compound & system & functional & result \\
\hline
association complex formed by TaH2F3 and AlH3 in the gas phase before they exchange ligands to yield TaH3F2 and AlH2F & spin-zero state & ωB97X-D3(BJ) & r(Ta–F) of the scissile bond 1.87 angstrom; Mayer bond index of the Ta-F bond that the reaction cleaves 1.07; r(Al–H) of the scissile bond 1.75 angstrom; Mayer bond index of the Al-H bond that the reaction cleaves 0.37; distance between the Ta and H atoms that become bonded in the reaction 1.87 angstrom; Mayer bond order of the Ta–H bond formed in the reaction 0.56 \\
protolytic elimination of HBr from TaBr2F3 + HF to form TaBrF4 in the gas phase & - & ωB97X-D3(BJ) & length of the newly formed Ta–F bond in the first product 1.85 angstrom; Ta–F Mayer bond order in the first product (new bond) 1.08; q_Ta (Hirshfeld, product 1) 0.90 e; length of the newly formed H–Br bond in the second product 1.42 angstrom; BO_Mayer(H–Br) of the new bond in product 2 0.99 \\